{"formula": "hafnia", "sg": "Pca2₁, orthorhombic", "case": "fluorine on the oxygen site paired with scandium on the hafnium site, charge +1, spin 1/2, on the O site with 3 Hf at a mean 2.10 Å, about C1 symmetry, nucleus: Hf with 7 O at 2.03 to 2.24 Å, 2.24 Å from the atom with the most spin", "xc": "PBEsol on HSE06 geometries", "remark": "a lower, rearranged state exists; the electron may be partly the host's own", "integrated spin magnetization in the atom's Voronoi volume [electrons]": -0.009}
{"formula": "4H-silicon carbide", "case": "boron on the silicon site paired with vanadium on the silicon site, 4H polytype, charge -1, spin 1/2, on the hexagonal site of Si and the quasi-cubic site of Si, about C1 symmetry, nucleus: Si with 4 C at 1.87 to 1.90 Å, 3.2 Å from the atom with the most spin", "xc": "DFT-HSE06", "integrated spin magnetization in the atom's Voronoi volume [electrons]": 0.008, "s contribution to the site's PAW-sphere spin magnetisation [electrons]": 0.003, "PAW-sphere p spin population of the atom [electrons]": 0.005}